Calculated properties

[hybrid DFT (HSE06)] orthorhombic BaSrI2Br2 (space group Pmn2_1): calculated band-gap energy = 4.54 eV
[DFT-PBEsol] C15 TiCo2, shear strain of +5.4% between the [001] and [110] directions: density of states within about 0.2 eV of the Fermi energy = 1.396 states/eV per atom, strain energy = 15.10 meV per atom, τ = 7.571 GPa
[MACE-MPA-0 (machine-learned potential)] hexagonal Mg2HgO3 (space group P-6m2) (remark: without LO-TO splitting): top zone-centre optical mode = 523 cm-1
[DFT (r2SCAN)] monoclinic AlIn3GeO8 (space group Cm): total (electronic + ionic) dielectric constant = 12.8